First-principles data

At the RPBE//r2SCAN+rVV10 level, the etch step (*NH)SiF(CH3)2 + HF(g) + NH3(g) → *NH2 + NH3(g) + SiF2(CH3)2(g) (HF breaking the last Si-N back bond, with NH3 as the proton's relay) on SiO2(101) surface in the α-cristobalite phase with a silanol number of 4.9 OH/nm² (single silanols) (1.63 nm² surface cell) (remark: not checked against measurements; a proton is already shared or passed in the adsorbed state) shows an energy of co-adsorption of both molecules prior to reaction (exothermic negative) of -0.92 eV.

At the rev-vdW-DF2 on r2SCAN+rVV10 geometries level, one lead atom on an unsupported 1T-TiS2 monolayer with two sulfur vacancies, one on each side, at the closest possible distance (remark: not checked against measurements; the empty opening is metastable) shows an E_b for penetration through the sheet, from the landing site of 1.40 eV.

According to hybrid DFT (HSE06), the Al_Ge-Hf_Ge associate in hexagonal GeO2 (charge 0, spin 1/2, about C1 symmetry, nucleus: Hf with 4 O at 1.91 to 2.03 Å, part of the defect, 2.03 Å from the atom with the most spin) (remark: HSE06, which gave the structure, may spread the hole too far) has a ∫(ρ↑ − ρ↓) dV over the atom's Voronoi cell of -0.005 electrons, a PAW-sphere s spin population of the atom of -0.001 electrons, a p contribution to the site's PAW-sphere spin magnetisation of 0.001 electrons and an atomic d spin population ρ_d (PAW sphere) of -0.009 electrons.

According to CCSD(T)//ωB97X-D3(BJ), the gas-phase ion-pair formation e⁻ + TiCl3(NMe2) → TiCl3⁻ + NMe2⁺ (rearranged) + e⁻ (remark: not checked against measurements; some of this molecule's thresholds have a large triples correction) has a reaction threshold energy from thermochemistry at 0 K of 7.20 eV.

According to DFT-PBEsol, Ca diffusion along the Σ5 (310)[001] symmetric tilt grain boundary in fcc Rh (remark: the same calculation in r2SCAN missed its lab check) has an energy of Ca in the substitutional position above its ground-state configuration there of 0.00 eV, a ΔE(Ca_Rh–V_Rh) vs. the lowest-energy Ca configuration there of 0.68 eV and an energy penalty for Ca as an interstitial or interstitialcy relative to its most stable state there of 0.94 eV.

At the harmonic transition-state theory on r2SCAN+rVV10//rev-vdW-DF2 level, the reaction SiH2Cl2* → SiHCl2* + H* on Co/Si-terminated CoSi(100) precovered with 3.4 CO per nm² (1.17 nm² cell) (remark: the same calculation in rev-vdW-DF2 missed its lab check on clean surfaces' barriers; the slab's lower magnetic state isn't used) shows a base-10 logarithm of the forward reaction rate constant in s⁻¹ at 200 °C of 10.2, a base-10 logarithm of the forward reaction rate constant in s⁻¹ at 300 °C of 10.7, a base-10 logarithm of the forward reaction rate constant in s⁻¹ at 400 °C of 11.1, a log10 of the reverse rate constant in s⁻¹ at 300 °C, per site at unit coverages of 10.2 and a log₁₀ of the reaction probability per gas-surface collision at 300 °C, without blocking by the layer of 0.0.

At the r2SCAN+rVV10//rev-vdW-DF2 level, cyclo-CH2CH2CH2CH2CH2/CoSi2(110) (Co/Si termination) (remark: the same calculation in rev-vdW-DF2 missed its lab check) shows an adsorption energy E_ads (negative = bound) of -0.60 eV and a formation energy ΔE_f with respect to gaseous CH4 and H2 of 3.32 eV.

According to optB88-vdW on rev-vdW-DF2 geometries, an ordered monolayer of C6H6O (R-OH → RO* + ½ H2, R = phenyl) on clean TiN(100) surface (grafting density 3.2 molecules/nm², 2 per simulation cell) (remark: this kind of calculation missed its lab check; such changes were mostly too negative; noisy by about 0.05 eV; a ring has leant over, and binds through its carbons) has a change in work function after coating (Δφ) of 0.92 eV.

At the hybrid DFT (HSE06) level, O interstitial near the amorphous HfO2/amorphous InGaZnO4 interface (z = 4.5 Å into a-InGaZnO4 (z = 0 at interface 2), nearest bonded atoms 2 O at q = +2, 1 In and 2 Zn at q = -2) (remark: one site in one model; a metastable level; the glass itself may hold the carrier; the defect moves or rebonds away from this site; not converged with the cell's size; its depth differs with its charge; this method missed its lab check; includes rebonding) shows a vertical transition level relative to the a-InGaZnO4 valence band maximum, q = -1 → -2 of 3.50 eV, an energy gained by relaxing the defect in charge state -2 from the geometry of charge state -1 of 1.79 eV and a ΔQ (-1/-2) of 11.2 amu^½ Å.

At the DD-r2SCAN level, Re_Al in α-Al2O3 (N↑ − N↓ equivalent to 1 μB at q = +3 and 2 μB at q = +2) (remark: such values missed their lab check) shows a Franck–Condon energy E_FC in final charge state +3, from the ground-state geometry of initial charge state +2 of 1.22 eV, a S (q = +3, from the q = +2 geometry) of 15, an effective phonon energy ħΩ in charge state +3, along the +3/+2 configuration coordinate of 73 meV, a Franck–Condon energy E_FC in final charge state +2, from the ground-state geometry of initial charge state +3 of 1.25 eV, a S (q = +2, from the q = +3 geometry) of 16 and an effective phonon energy ħΩ in charge state +2, along the +3/+2 configuration coordinate of 72 meV.

At the DFT (r2SCAN) level, silicon dangling bond with two Si neighbors and one O neighbor, near the interface between Si(001) and HfO2 (0.6 Å into the Si from interface 2, the lower (001) face of Si against HfO2, total charge 0, reaction: Si• + H2O → Si-OH + H) (remark: one path at one site in one model; the released atom ends up bonded, not free; the start was held apart, and is no minimum; the path dips below its start; not checked against measurements) shows a reaction energy of -0.61 eV.

At the rev-vdW-DF2 level, acetylacetone (enol) adsorbed on Pt(111), with a quarter layer of O in fcc hollows (2×2) (molecular adsorption, coverage 0.94 nm⁻²) (remark: a bond of the surface opens) shows a shortest bond length between an C atom of the adsorbate and an O atom of the surface of 1.36 angstrom.

According to r2SCAN+rVV10 on rescaled rev-vdW-DF2 geometries, H/NiSi(010) with Ni/Si termination, H present as an atomic layer (b < a < c setting, 10.4 H/nm²) (remark: the same calculation in rev-vdW-DF2 missed its lab check on pure metals) has an average adsorption energy per hydrogen atom relative to ½ H2(g), exothermic adsorption negative of -0.45 eV.

According to LAK on r2SCAN geometries, InSb (F-43m) with Zn on 6.25% of the In sites (9.0×10²⁰ cm⁻³) (periodic array of neutral dopants, at the undoped r2SCAN+rVV10 lattice, no spin-orbit coupling) (remark: the same calculation in HSE06 missed its lab check) has an increase in the optical gap ΔE_g,opt (undoped host, rigid bands, equal hole density) of 0.600 eV, a Drude effective mass for an equal density of holes in the rigid bands of the undoped host of 0.405 mₑ and an unscreened plasma energy of the undoped host in the rigid-band approximation at the same hole concentration of 1.75 eV.

At the CCSD(T)//ωB97X-D3(BJ) level, the gas-phase ion-pair formation e⁻ + Fe(CO)2(NO) → Fe(CO)2⁺ + NO⁻ + e⁻ (remark: not checked against measurements; some of this molecule's thresholds have a large triples correction) shows a reaction threshold energy from thermochemistry at 0 K of 8.67 eV.

According to DFT (r2SCAN), grain-boundary diffusion of Si in the bcc Mo Σ13 (431)[-111] symmetric tilt boundary (remark: this method missed its lab check) has a Si–V pair migration energy along [-111] (Mo sites) of 1.09 eV, a Si–V pair migration energy along [2-57] (Mo sites) of 1.52 eV, an E_m(Si_i) along [-111], interstitial or interstitialcy of 0.80 eV and an E_m(Si_i) along [2-57], interstitial or interstitialcy of 2.72 eV.